First-principles data

* orthorhombic YCuSi (yttrium copper silicide) (Pmmm, no. 47), point defect Ga_Si, 1 in every 8 substituted: HSE06 average DOS within approximately ±0.4 eV of the Fermi level 0.369 states/eV per atom
* HfTiInN (P-3m1), Fe substituting for Ti, 1 in 8: PBEsol average DOS within approximately ±0.4 eV of the Fermi level 0.432 states/eV per atom, spin polarisation in the vicinity of the Fermi level -2.85 %, net spin magnetization integrated over the cell 2.858 μ_B, maximum spin magnetic moment on a single atom 2.301 μ_B
* Ca6MgGa (I4/mmm): PBEsol average DOS within approximately ±0.4 eV of the Fermi level 0.886 states/eV per atom
* monoclinic Ba-Au-Cu compound BaAu8Cu4 (C2/m, no. 12), point defect In_Au (14-fold site), 1 in every 16 substituted: HSE06 average DOS within approximately ±0.4 eV of the Fermi level 0.242 states/eV per atom